{"compound": "Nb2Si", "space_group": "P-3m1", "method": "PBEsol", "in-plane ρλ product [10⁻¹⁶ Ω m²]": 10.14, "product of resistivity and electron mean free path along the c direction [10⁻¹⁶ Ω m²]": 13.39}
{"compound": "tetragonal RuIr", "space_group": "P4/mmm", "system": "on the lattice of NbIr", "method": "PBEsol", "in-plane ρλ product [10⁻¹⁶ Ω m²]": 3.957, "product of resistivity and electron mean free path along the c direction [10⁻¹⁶ Ω m²]": 4.696}
{"compound": "CdI2-type platinum(IV) selenide", "system": "at 0.5 GPa", "method": "PBE+D3(BJ)", "in-plane ρλ product [10⁻¹⁶ Ω m²]": 26.12, "product of resistivity and electron mean free path along the c direction [10⁻¹⁶ Ω m²]": 31.34}
{"compound": "trigonal HfTaCN", "space_group": "P3m1", "method": "PBE", "in-plane ρλ product [10⁻¹⁶ Ω m²]": 30.10, "product of resistivity and electron mean free path along the c direction [10⁻¹⁶ Ω m²]": 12.59}
{"compound": "rhombohedral WMoC", "space_group": "R3m", "method": "PBEsol", "in-plane ρλ product [10⁻¹⁶ Ω m²]": 7.306, "product of resistivity and electron mean free path along the c direction [10⁻¹⁶ Ω m²]": 11.48}
{"compound": "AlB2-type tantalum diboride", "system": "at 6 GPa", "method": "PBE", "in-plane ρλ product [10⁻¹⁶ Ω m²]": 5.827, "product of resistivity and electron mean free path along the c direction [10⁻¹⁶ Ω m²]": 5.578}
{"compound": "MoIr", "space_group": "P-3m1", "system": "on the lattice of RuIr", "method": "PBEsol", "in-plane ρλ product [10⁻¹⁶ Ω m²]": 5.419, "product of resistivity and electron mean free path along the c direction [10⁻¹⁶ Ω m²]": 9.129}
{"compound": "rhombohedral Ru₃Rh", "space_group": "R3̄m", "method": "PBE", "in-plane ρλ product [10⁻¹⁶ Ω m²]": 3.772, "product of resistivity and electron mean free path along the c direction [10⁻¹⁶ Ω m²]": 5.514}
{"compound": "NbMo3", "space_group": "R-3m", "system": "on the lattice of WMo3", "method": "PBEsol", "in-plane ρλ product [10⁻¹⁶ Ω m²]": 7.825, "product of resistivity and electron mean free path along the c direction [10⁻¹⁶ Ω m²]": 7.186}
{"compound": "ScIrSi3", "space_group": "I4mm", "method": "PBEsol", "in-plane ρλ product [10⁻¹⁶ Ω m²]": 19.11, "product of resistivity and electron mean free path along the c direction [10⁻¹⁶ Ω m²]": 19.84, "Poisson's ratio (Voigt–Reuss–Hill average)": 0.364, "vL (polycrystal) [km s⁻¹]": 5.412, "polycrystalline shear wave velocity [km s⁻¹]": 2.505, "θD^el [K]": 332.9}
{"compound": "rhombohedral TiTaC₂", "space_group": "R3̄m", "method": "PBE", "in-plane ρλ product [10⁻¹⁶ Ω m²]": 9.710, "product of resistivity and electron mean free path along the c direction [10⁻¹⁶ Ω m²]": 9.230}
{"compound": "NiAs-type SnCu", "space_group": "P6₃/mmc", "system": "at 3 GPa", "method": "PBEsol", "in-plane ρλ product [10⁻¹⁶ Ω m²]": 8.286, "product of resistivity and electron mean free path along the c direction [10⁻¹⁶ Ω m²]": 10.05}
{"compound": "InCu2Sb", "space_group": "P-6m2", "method": "PBE", "in-plane ρλ product [10⁻¹⁶ Ω m²]": 9.889, "product of resistivity and electron mean free path along the c direction [10⁻¹⁶ Ω m²]": 14.46}
{"compound": "D022-TiGa3", "space_group": "I4/mmm", "method": "PBEsol", "in-plane ρλ product [10⁻¹⁶ Ω m²]": 13.86, "product of resistivity and electron mean free path along the c direction [10⁻¹⁶ Ω m²]": 15.19}
{"compound": "delta-tungsten mononitride", "method": "AM05", "in-plane ρλ product [10⁻¹⁶ Ω m²]": 5.450, "product of resistivity and electron mean free path along the c direction [10⁻¹⁶ Ω m²]": 4.794}
{"compound": "hexagonal TiMoN₂", "space_group": "P6̄m2", "method": "PBE", "in-plane ρλ product [10⁻¹⁶ Ω m²]": 9.457, "product of resistivity and electron mean free path along the c direction [10⁻¹⁶ Ω m²]": 14.25}